* ZnPtHf (P2$_1$/m): TM atomic volume 16.7 Å³ per atom
* Al$_2$ZnSrO$_5$ (C2): GGA-PBEsol atomic volume 12.1 Å³ per atom